compound, symmetry, theory, result
Cs4AgI2Cl, P2/m, hybrid DFT (HSE06), calculated lowest direct bandgap 2.66 eV; calculated electronic band gap Eg with SOC included 2.63 eV; calculated min. direct gap (incl. SOC) 2.66 eV
C₁₆H₁₆N₂, Cc, r2SCAN+rVV10, calculated lowest direct bandgap 3.05 eV
In2PaBr4Cl2, C2/m, hybrid DFT (HSE06), calculated lowest direct bandgap 2.97 eV
Rb₂PbHfTe₄, P2/m, r2SCAN+rVV10, calculated lowest direct bandgap 0.69 eV; calculated electronic band gap Eg with SOC included 0.46 eV
Rb₂FeO₄, Pnma, hybrid DFT (HSE06), calculated lowest direct bandgap 3.57 eV
Ba4OCl6, P63mc, hybrid DFT (HSE06), calculated lowest direct bandgap 6.07 eV; calculated electronic band gap Eg with SOC included 5.95 eV
Mg2Cd3Se5, I-4m2, GW (G0W0 from r2SCAN), calculated lowest direct bandgap 2.69 eV; spectral weight of the quasiparticle peak at the VBM 0.78; CBM quasiparticle weight Z 0.81; calculated electronic band gap Eg with SOC included 2.58 eV; calculated min. direct gap (incl. SOC) 2.58 eV
Sr₂PdInO₆, P2₁/c, hybrid DFT (HSE06), calculated lowest direct bandgap 0.39 eV
Na₂Fe₂Cl₇, P2₁, hybrid DFT (HSE06), calculated lowest direct bandgap 2.94 eV
Mg₂ZrS₄, P4₁22, hybrid DFT (HSE06), calculated lowest direct bandgap 2.40 eV; calculated electronic band gap Eg with SOC included 2.37 eV
In5AlCl8, F-43m, hybrid DFT (HSE06), calculated lowest direct bandgap 4.00 eV; calculated electronic band gap Eg with SOC included 3.76 eV
Na₂TiSi₄O₁₁·2H₂O, P2₁/c, hybrid DFT (HSE06), calculated lowest direct bandgap 5.27 eV; calculated electronic band gap Eg with SOC included 5.26 eV